First-principles data

At the PBEsol level, a 2D form of MoW₃S₈ shows a mean distance to the nearest neighbour of 2.397 Å, a height between the outermost atoms of 3.130 Å, a lattice constant a of 6.291 Å, a mean distance from Mo to its 6 nearest neighbours of 2.397 Å and a mean distance from W to its 6 nearest neighbours of 2.397 Å. According to PBEsol, the (100) surface of Hf₂TaC₃ (space group C2/m) (slab thickness = 6.8 Å) has a mean distance to the nearest neighbour of 2.200 Å, a distance between the film's outermost nuclei of 4.653 Å and a shortest distance between two atoms of 2.101 Å. According to LDA, the (0001) surface of PbTi3 (space group P63/mmc) (9.4 Å film) has a mean distance to the nearest neighbour of 2.750 Å, a distance between the film's outermost nuclei of 7.765 Å and a shortest distance between two atoms of 2.695 Å. At the PBE level, the (110) surface of Pb₂SeS (space group P4/mmm) (slab thickness = 12.2 Å) shows a mean distance to the nearest neighbour of 2.795 Å, a distance between the film's outermost nuclei of 9.155 Å and a shortest distance between two atoms of 2.715 Å. At the PBEsol level, the (010) surface of MoP2 (space group Cmc21) (11.2 Å film) shows a mean distance to the nearest neighbour of 2.265 Å, a distance between the film's outermost nuclei of 10.08 Å and a shortest distance between two atoms of 2.150 Å. At the PBE level, the (001) surface of anatase-type ZrO2 (space group I41/amd) (13.5 Å film) shows a mean distance to the nearest neighbour of 2.078 Å, a distance between the film's outermost nuclei of 11.73 Å and a shortest distance between two atoms of 2.072 Å. At the PBE level, the (110) surface of orthorhombic tridymite (silicon dioxide) (space group C222₁) (slab thickness = 4.4 Å) shows a mean distance to the nearest neighbour of 1.648 Å, a distance between the film's outermost nuclei of 2.290 Å and a shortest distance between two atoms of 1.629 Å. According to rev-vdW-DF2, a 2D form of SnGeS₂ (space group Pmc2₁) (2-layer stack) has a mean distance to the nearest neighbour of 2.500 Å, a height between the outermost atoms of 8.215 Å and a mean spacing of the layers of 5.431 Å. According to PBE, the (010) surface of GeSiN2O (space group Cc) (8.6 Å film) has a mean distance to the nearest neighbour of 1.694 Å, a distance between the film's outermost nuclei of 7.193 Å and a shortest distance between two atoms of 1.624 Å. According to PBE, the (101̄0) surface of lutetium (space group P6₃/mmc) (slab thickness = 12.2 Å) has a mean distance to the nearest neighbour of 3.351 Å, a distance between the film's outermost nuclei of 9.975 Å and a shortest distance between two atoms of 3.302 Å. At the PBEsol level, the (112̄0) surface of In₂GaP₃ (space group P3m1) (slab thickness = 4.1 Å) shows a mean distance to the nearest neighbour of 2.389 Å, a distance between the film's outermost nuclei of 2.657 Å and a shortest distance between two atoms of 2.286 Å. At the PBE level, the (001) surface of rocksalt lithium chloride (space group Fm3̄m) (slab thickness = 7.7 Å) shows a mean distance to the nearest neighbour of 2.516 Å, a distance between the film's outermost nuclei of 5.246 Å and a shortest distance between two atoms of 2.458 Å. At the PBE level, the (001) surface of C54-titanium disilicide (slab thickness = 6.4 Å) shows a mean distance to the nearest neighbour of 2.541 Å, a distance between the film's outermost nuclei of 4.318 Å and a shortest distance between two atoms of 2.518 Å. According to PBEsol, the (112̄0) surface of WC-type niobium mononitride (slab thickness = 8.8 Å) has a mean distance to the nearest neighbour of 2.141 Å, a distance between the film's outermost nuclei of 7.148 Å and a shortest distance between two atoms of 2.045 Å. According to PBEsol, the (100) surface of palladium tetrafluoride (space group I4₁md) (slab thickness = 9.9 Å) has a mean distance to the nearest neighbour of 1.893 Å, a distance between the film's outermost nuclei of 9.502 Å and a shortest distance between two atoms of 1.848 Å. At the PBEsol level, the (100) surface of ThCr2Si2-type CeIr₂Si₂ (slab thickness = 6.1 Å) shows a mean distance to the nearest neighbour of 2.503 Å, a distance between the film's outermost nuclei of 4.314 Å and a shortest distance between two atoms of 2.328 Å.